compound & case & theory & remark & result \\
\hline
gallium(III) nitride & phosphorus atom occupying a nitrogen lattice site next to a hydrogen interstitial defect, charge +1, atom: P with 4 Ga at 2.18 to 2.25 Å, part of the defect & HSE06 ΔSCF on r2SCAN geometries & such values missed their lab check, which had only other elements & P 2p core-level shift with respect to P_Ga in the +2 charge state -5.54 eV \\
beta-silicon nitride & phosphorus atom occupying a silicon lattice site next to a nitrogen vacancy, charge 0, on the N site with 3 Si at 1.73 to 1.74 Å, atom: P with 3 N at 1.71 to 1.72 Å, part of the defect & HSE06 ΔSCF on r2SCAN geometries & such values missed their lab check, which had only other elements & P 2p core-level shift with respect to P_Si in the +1 charge state -2.92 eV \\